DFT results

Formula	Space group	Case	Functional	Remark	Result
an O vacancy near the interface of Hf0.5Zr0.5O2/SiO2 on Si(001)	-	0.1 Å into the amorphous SiO2 from interface 3, the second interface of SiO2 with Hf0.5Zr0.5O2, at a site bonded to 2 Hf + 1 Zr	HISS	one site in one model; shallow levels aren't counted	stable charge with the Fermi level at the VBM of Si 1 e; stable charge with the Fermi level at the CBM of Si 0.00 e
Ag2SrGe2	No. 139	-	PBEsol + Boltzmann transport	the same calculation in r2SCAN missed its lab check	phonon-limited resistivity at 673 K (along a) 35.2 μΩ cm; phonon-limited resistivity at 673 K (along c) 18.8 μΩ cm; phonon-limited resistivity at 673 K (averaged over directions) 27.3 μΩ cm
Mg in place of one Al atom 1.1 Å below the Al-terminated Al3Ta(110) surface	-	-	BEEF-vdW on rescaled rev-vdW-DF2 geometries	the same calculation in rev-vdW-DF2 missed its lab check on pure metals	substitution energy (Mg taken from solid Mg, Al returned to solid Al) 0.90 eV; segregation energy (from the like site 4.0 Å deep, negative if this site is favored) -0.06 eV
Nb on Hf's site beside a vacancy of S in free-standing monolayer 1T-HfS2	-	-	r²SCAN+rVV10	the carrier is lower when delocalised; such values missed their lab check	transition level above valence band (0/-1) 1.95 eV; transition level below conduction band (0/-1) -0.32 eV; transition level relative to the vacuum level (0/-1) -4.76 eV
baddeleyite-type hafnium(IV) oxide	-	N-Al pair (N_O–Al_Hf), charge +3, spin 1/2, on the O site with 3 Hf at a mean 2.08 Å, about C1 symmetry, nucleus: Hf with 6 O at 2.00 to 2.24 Å and 1 N at 2.84 Å, 2.84 Å from the atom with the most spin	r²SCAN on HSE06 geometries	-	net spin on the atom (in its Voronoi cell) 0.013 electrons
BH3 on Ir(111)	-	-	RPBE//rev-vdW-DF2	the same calculation in rev-vdW-DF2 missed its lab check on binding energies	harmonic free energy of adsorption at 10 Pa (200 °C) -1.01 eV; harmonic free energy of adsorption at 10 Pa (300 °C) -0.76 eV; harmonic free energy of adsorption at 10 Pa (400 °C) -0.52 eV
the reaction CNC(CH3)NC* → CNC(CH2)NC* + H* on Rh(111)	-	-	optB88-vdW//rev-vdW-DF2	not checked against measurements	reaction energy (each species adsorbed separately) 0.79 eV
gaseous Si(NH2)3(cyclo[NCHCHCHCH])	-	-	ωB97X-D3(BJ)	-	dipole moment 2.73 D
methylated amorphous SiO2 (a model of SiOCH), with 2.8 Si-CH3 and 1.4 OH per nm², carrying the product of O-H* + Mo(NtBu)2(NMe2)2 → O-Mo(NtBu)2(NMe2)* + HNMe2	-	reaction Mo(NtBu)2(NMe2)* + H2 → MoH(NtBu)2* + HNMe2, cell footprint 1.45 nm², gas pressure set to 10 Pa	transition-state theory on ωB97M-V//r²SCAN+rVV10	not checked against measurements; one patch of a glass that a learned potential made; the reference surface relaxed to a lower form; the slab may have a lower form	log10 of the net rate per site in s⁻¹, ignoring competing reactions (150 °C) -13.8; log10 of the net rate per site in s⁻¹, ignoring competing reactions (250 °C) -10.7; log10 of the net rate per site in s⁻¹, ignoring competing reactions (350 °C) -8.6; log10 of the net rate per site in s⁻¹, ignoring competing reactions (450 °C) -7.0
the reactant complex of the gas-phase oxidative addition Mo(CH2CHCH2)Cp(CO) + HI → MoH(CH2CHCH2)CpI(CO)	-	singlet	ωB97X-D3(BJ)	-	entropy at 298 K and 1 bar relative to the separated reactants -148.7 J/(mol K); total Hirshfeld charge on the first reactant's atoms -0.19 e
gas-phase reaction MoO2(iPr-amd)2 → MoO2(iPr-amd) + iPr-amd	-	iPr-amd: N,N'-diisopropylacetamidinato	r²SCAN-D4//PBE0-D3(BJ)	not checked against measurements	bond dissociation enthalpy at 298 K 278.0 kJ/mol
reaction SiI2* → SiI* + I* on CoSi(100)	-	-	non-spin-polarized r²SCAN+rVV10//rev-vdW-DF2 in VASP	the same calculation in rev-vdW-DF2 missed its lab check; these minima needn't be the lowest	forward barrier from the local minimum just before the transition state 0.254 eV; reverse barrier from the local minimum just after the transition state 0.081 eV
zircon-type ZrSiO4	-	Si monovacancy, charge -1, spin 1/2, about C1 symmetry, nucleus: Zr with 8 O at 2.10 to 2.28 Å, 3.1 Å from the atom with the most spin	DD-PBE0 on HSE06 geometries	the state is in doubt	quadrupole coupling eQVzz/h of ⁹¹Zr -14.0 MHz; net spin on the atom (in its Voronoi cell) 0.003 electrons
vacancy-compensated Be-doped Pca2₁ Hf0.5Zr0.5O2, Be on 3.12% of cation sites and vacancies on 1.56% of O sites	-	zero stress, single Zr16Hf15BeO63 SQS cell, homogeneous polarization switching with polar and spacer layers interchanged	r²SCAN+rVV10	-	mean travel of the anions relative to the cations 0.502 Å; effective charge of an anion over its travel -2.01 e
solid Ti(C5H5)2(OMe)Cl	-	orthorhombic molecular crystal in Pbca with 8 formula units in the unit cell	r²SCAN+rVV10//rev-vdW-DF2	the same calculation in rev-vdW-DF2 missed its lab check on differences between like compounds	static sublimation energy (no vibrations) 120.2 kJ/mol; sublimation enthalpy at 298 K (estimated as the static energy minus 2RT) 115.2 kJ/mol
fragmentation of a C6 chain adsorbed on Si-terminated NiSi2(111) into surface-bound CCCCC and adsorbed atomic carbon	-	chain-C6: a chain of bare carbon atoms	r²SCAN+rVV10//rev-vdW-DF2	the same calculation in rev-vdW-DF2 missed its lab check; the surface itself rearranges; no saddle, and the path may rise further; the top lies below the separated reactants or products	energy of the proposed path's top above the adsorbed reactant 1.53 eV
bare Mo(110) vs. amorphous Si3N4, NH2 and NH densities 4.3 and 4.3 nm⁻²	-	initial uptake of bis(tert-butylimido)bis(dimethylamido)molybdenum after the inhibitor acetylacetone (enol) (100 Pa; a layer with a one-molecule gap in each cell wherever it stays), under 10 Pa of precursor	transition-state theory on rev-vdW-DF2//r²SCAN+rVV10 (no better than guessing on published processes)	this method missed its lab check on sticking probabilities; first steps on ideal surfaces, not a film's selectivity; one patch of a glass that a learned potential made; the limits are for a further step that takes 1 s or no time; the slab has a lower form; this approach missed its lab check on selectivity; uptake on Mo(110) may be too low	lower limit of log10 of the uptake rate on Mo(110) over that on Si3N4 (350 °C) -13.8; upper limit of log10 of the uptake rate on Mo(110) over that on Si3N4 (350 °C) -11.9
HfSiO4 (hafnium(IV) silicate)	No. 141	H-B pair (H_i–B_Si), lowest-energy structure taken separately for each charge	HSE06 hybrid DFT	not checked against measurements	relaxation volume (charge +1, Fermi level at the valence band top) -3.4 Å³; relaxation volume (charge +1, Fermi level at the conduction band bottom) 0.5 Å³
fourth intermediate in the aqueous cleavage of the Si-O bond of Si(OH)3-OAl(OH)2(H2O) (a cluster model of a silicate of Al) by HF	-	3 further explicit waters, etchant at 1 mol/L, associative path; at this point: adduct	B3LYP-D4/C-PCM	-	Si-O distance (bond to the leaving group) 1.812 Å; Si-F distance (new bond) 1.717 Å; angle between the new bond and the bond to the leaving group 177 degrees
wurtzite AlN	P63mc	P on Al's site, neutral, 1e20 defects/cm³	PBEsol (partly with r²SCAN force constants) + T-matrix and Boltzmann transport	the same calculation in r2SCAN missed its lab check	mean phonon-defect scattering rate from the force-constant change alone (2 THz) 4.2 ns⁻¹; mean phonon-defect scattering rate from the force-constant change alone (3 THz) 49 ns⁻¹; mean phonon-defect scattering rate from the force-constant change alone (4 THz) 300 ns⁻¹; mean phonon-defect scattering rate from the force-constant change alone (6 THz) 92 ns⁻¹; mean phonon-defect scattering rate from the force-constant change alone (8 THz) 120 ns⁻¹; mean phonon-defect scattering rate from the force-constant change alone (12 THz) 120 ns⁻¹
near-interface Ga vacancy with 2 added H in an amorphous Al2O3/amorphous InGa3Zn2O8 stack	-	depth in a-InGa3Zn2O8 = 2.2 Å, relative to interface 1	r2SCAN meta-GGA	one site in one model; the defect moves or rebonds away from this site; not checked against measurements	passivation reaction energy (negative if exothermic) exchanging atoms with H2 molecules (Fermi level at mid-gap of amorphous InGa3Zn2O8) -4.09 eV
GaLi	No. 227	structure optimized with r2SCAN	PBEsol + Boltzmann transport with a constant mean free path	not checked against measurements	transverse orbital magnetoresistance Δρ/ρ (averaged over three axes, with field times mean free path at 100 T nm) 4.9 %; transverse orbital magnetoresistance Δρ/ρ (averaged over three axes, with field times mean free path at 1000 T nm) 160 %; longitudinal orbital magnetoresistance Δρ/ρ (averaged over three axes, with field times mean free path at 100 T nm) 3.3 %; longitudinal orbital magnetoresistance Δρ/ρ (averaged over three axes, with field times mean free path at 1000 T nm) 77 %
thermal ALD of Ru on Ru(0001) from Ru(cymene)(tmm), then NH3, then H2	-	doses: 10 Pa for 2 s then 100 Pa for 10 s then 100 Pa for 10 s, with 5 s purges, cymene: p-cymene, tmm: trimethylenemethane	a mean-field microkinetic model on RPBE//rev-vdW-DF2 (worse than guessing on published processes)	this model missed its lab check; the model has no sink for the precursor's carbon, so any that stays limits growth; no growth of Ru; that may be false, as this functional puts deposition too far uphill	net Ru growth per cycle (100 °C) 0.00 atoms/nm²; net Ru growth per cycle (200 °C) 0.00 atoms/nm²; net Ru growth per cycle (300 °C) 0.00 atoms/nm²; net Ru growth per cycle (400 °C) 0.00 atoms/nm²
the third transition state in the aqueous cleavage of the Si-N bond of Si(NHSiH3)3-NH2 (a cluster model of silicon nitride) by H3PO4 with H3O⁺	-	3 further explicit waters, etchant at 1 mol/L, its parts already together, associative path; at this point: Si-N breaks	B3LYP-D4/C-PCM	-	Si-N distance (bond to the leaving group) 2.921 Å; magnitude of the imaginary frequency 61 cm-1